First-principles data

At the r2SCAN meta-GGA level, a neutral Sb-on-Ge antisite in Ti5Ge2Sb (I4/mcm) (32-atom cell) shows a density of states within about 0.4 eV of the Fermi level of 0.884 states/eV per atom.
According to r2SCAN+SOC, PdTa2C (R-3m, rhombohedral) has a density of states within about 0.4 eV of the Fermi level of 0.519 states/eV per atom.